Within r2SCAN+rVV10, MeSH adsorbed on bare Cu(111) (associative (non-dissociative) adsorption at 1.14 nm⁻²) (remark: this method missed its lab check) is found to have a binding energy to the surface (negative if bound) of -0.86 eV.

One CH4 molecule in Si₄₀O₄₀N₁₈C₁₀H₁₄ model of amorphous SiOCN with 11 at.% hydrogen (most favorable site in one cell, center to nearest glass atom 2.76 Å before insertion, shortest contact after insertion 2.24 Å for H–H) was studied in PBE0-D3(BJ) on r2SCAN+rVV10 geometries (remark: not checked against measurements; the glass is a bond-switching model), where its E(host + dissolved gas) − E(host) − E(free gas) equals -0.41 eV.

the reaction of H₃PO₄ with Ga(OH)₂(H₂O)–NH₂ (model compound for GaN) that cleaves the Ga–N linkage in aqueous solution (3 additional explicit water molecules, 1 M etchant, pathway in which the metal first binds the incoming group) was studied in ωB97M-V/SMD//B3LYP-D4 (remark: this method missed its lab check; the metal has fewer neighbors than in many solids, so may react far more easily than its film; the metal may hold too few waters; ωB97M-V's barriers on metals are below measured ones), where its electronic part (gas phase) of the Gibbs activation barrier at 25 °C equals 50.2 kJ/mol, its implicit solvation contribution to the free energy barrier at 25 °C equals 3.3 kJ/mol, its zero-point vibrational energy (ZPVE) contribution to the Gibbs energy of activation at 25 °C equals -2.5 kJ/mol, its thermal enthalpy contribution to ΔG‡ at 25 °C equals 0.0 kJ/mol and its -TΔS term in the Gibbs free energy barrier at 25 °C equals -0.8 kJ/mol.

Within r2SCAN+rVV10, P42/nmc-phase HfO₂ with 6.25% Al and 3.12% Ce cation substitution, compensated by vacancies on 1.56% of the O sites (zero stress, one Hf₂₉Al₂CeO₆₃ special quasirandom structure (SQS)) (remark: this method missed its lab check; the tetragonal cell is distorted, and is tetragonal only on average) is found to have an energy relative to the polar o-phase (Pca2_1) of -0.6 meV per formula unit.